DFT results

We ran MACE-MPA-0 (machine-learned potential) on tetragonal Sr4CaTe5 in #139 and found that its shear modulus (Hill average) is 22.15 GPa, its Young's modulus (Hill average) is 54.88 GPa, its elastic constant C11 is 62.89 GPa, its elastic constant C12 is 29.45 GPa, its elastic constant C13 is 12.66 GPa and its elastic constant C33 is 79.99 GPa.

When Co2PtNi8 in C2/m is calculated with EAM (force field), the shear modulus (Hill average) is 76.30 GPa, the Young's modulus (Hill average) is 201.8 GPa, the Poisson's ratio (Hill average) is 0.323, the longitudinal speed of sound in a polycrystal is 5.231 km/s, the transverse speed of sound in a polycrystal is 2.678 km/s and the elastic Debye temperature is 400.3 K.

When monoclinic Mg2HfTiP3N in #12 is calculated with MACE-MPA-0 (machine-learned potential), the shear modulus (Hill average) is 57.95 GPa, the Young's modulus (Hill average) is 144.5 GPa, the highest zone-centre vibration of the computed cell is 398.0 cm⁻¹, the Poisson's ratio (Hill average) is 0.247, the longitudinal speed of sound in a polycrystal is 6.017 km/s and the transverse speed of sound in a polycrystal is 3.488 km/s.

We ran PET-OMat-S (machine-learned potential) on monoclinic CrRh5 in #8 and found that its shear modulus (Hill average) is 112.9 GPa, its Young's modulus (Hill average) is 294.6 GPa, its Poisson's ratio (Hill average) is 0.304, its longitudinal speed of sound in a polycrystal is 5.915 km/s, its transverse speed of sound in a polycrystal is 3.136 km/s and its elastic Debye temperature is 436.5 K.

When tetragonal Nb2PdSi2 in #127 is calculated with PET-MAD-S 1.6 (machine-learned potential), the shear modulus (Hill average) is 87.57 GPa, the Young's modulus (Hill average) is 229.2 GPa, the elastic constant C11 is 284.5 GPa, the elastic constant C12 is 161.2 GPa, the elastic constant C13 is 158.8 GPa and the elastic constant C33 is 268.3 GPa.

We ran MACE-MPA-0 (machine-learned potential) on triclinic La3Pt3Ge in #2 and found that its shear modulus (Hill average) is 19.42 GPa, its Young's modulus (Hill average) is 53.81 GPa, its Poisson's ratio (Hill average) is 0.386, its longitudinal speed of sound in a polycrystal is 3.150 km/s, its transverse speed of sound in a polycrystal is 1.359 km/s and its elastic Debye temperature is 157.9 K.

When diamond-cubic Ge in Fd-3m is calculated with r2SCAN, the shear modulus (Hill average) is 55.20 GPa, the Young's modulus (Hill average) is 131.9 GPa, the elastic constant C11 is 126.6 GPa, the elastic constant C12 is 44.73 GPa, the elastic constant C44 is 67.45 GPa and the Poisson's ratio (Hill average) is 0.195. In the lab, it shows a shear modulus of 56.46 GPa, a Young's modulus of 131.7 GPa (298 K), a C11 of 131.5 GPa (298 K), a C12 of 48.23 GPa (single crystal, 298 K), a C44 of 67.1 GPa (diamond structure) and a Poisson's ratio of 0.278 (cubic).

We ran SevenNet-0+D3(BJ) (machine-learned potential) on MgHgS2 in Pmc21 and found that its shear modulus (Hill average) is 14.89 GPa, its Young's modulus (Hill average) is 41.02 GPa, its Poisson's ratio (Hill average) is 0.377, its longitudinal speed of sound in a polycrystal is 3.901 km/s, its transverse speed of sound in a polycrystal is 1.732 km/s and its elastic Debye temperature is 201.2 K.

When tetragonal FePd2Cu in #139 is calculated with PET-OMat-S (machine-learned potential), the shear modulus (Hill average) is 55.81 GPa, the Young's modulus (Hill average) is 149.6 GPa, the elastic constant C11 is 208.1 GPa, the elastic constant C12 is 107.4 GPa, the elastic constant C13 is 145.9 GPa and the elastic constant C33 is 190.8 GPa.

When tetragonal Ti4FePd3 in #123 is calculated with EAM (force field), the shear modulus (Hill average) is 34.80 GPa, the Young's modulus (Hill average) is 95.45 GPa, the elastic constant C11 is 181.4 GPa, the elastic constant C12 is 76.31 GPa, the elastic constant C13 is 116.3 GPa and the elastic constant C33 is 133.6 GPa.

We ran LDA on K2TaNbO6 in Fm-3m and found that its shear modulus (Hill average) is 134.2 GPa, its Young's modulus (Hill average) is 334.1 GPa, its energy of mixing from KTaO3 and KNbO3 in the Pm-3m structure is 0.545 meV/atom, its Poisson's ratio (Hill average) is 0.245, its longitudinal speed of sound in a polycrystal is 8.124 km/s and its transverse speed of sound in a polycrystal is 4.722 km/s.

We ran HSE06 on cubic MgCd3S4 in #215 and found that its shear modulus (Hill average) is 19.24 GPa, its Young's modulus (Hill average) is 52.07 GPa, its energy of mixing from CdS and MgS in the F-43m structure is 0.729 meV/atom, its Poisson's ratio (Hill average) is 0.353, its longitudinal speed of sound in a polycrystal is 4.541 km/s and its transverse speed of sound in a polycrystal is 2.164 km/s.

When CdSnS2 in P63mc is calculated with PET-MAD-S 1.6 (machine-learned potential), the shear modulus (Hill average) is 9.27 GPa, the Young's modulus (Hill average) is 25.43 GPa, the elastic constant C11 is 48.35 GPa, the elastic constant C12 is 34.42 GPa, the elastic constant C13 is 16.56 GPa and the elastic constant C33 is 65.50 GPa.

We ran PBEsol on Ag5F3Br2 in C2/m and found that its shear modulus (Hill average) is 4.57 GPa, its Young's modulus (Hill average) is 13.32 GPa, its Poisson's ratio (Hill average) is 0.458, its longitudinal speed of sound in a polycrystal is 2.853 km/s, its transverse speed of sound in a polycrystal is 0.797 km/s and its elastic Debye temperature is 104.4 K.

We ran r2SCAN on monoclinic K2ScSbTe4 in #10 and found that its shear modulus (Hill average) is 19.30 GPa, its Young's modulus (Hill average) is 47.97 GPa, its Poisson's ratio (Hill average) is 0.243, its longitudinal speed of sound in a polycrystal is 3.528 km/s, its transverse speed of sound in a polycrystal is 2.055 km/s and its elastic Debye temperature is 208.9 K.

We ran PET-MAD-S 1.6 (machine-learned potential) on monoclinic Ba4SbI5 in #12 (remark: doubtful) and found that its shear modulus (Hill average) is 9.14 GPa, its Young's modulus (Hill average) is 23.27 GPa, its Poisson's ratio (Hill average) is 0.274, its longitudinal speed of sound in a polycrystal is 2.570 km/s, its transverse speed of sound in a polycrystal is 1.435 km/s and its elastic Debye temperature is 130.1 K.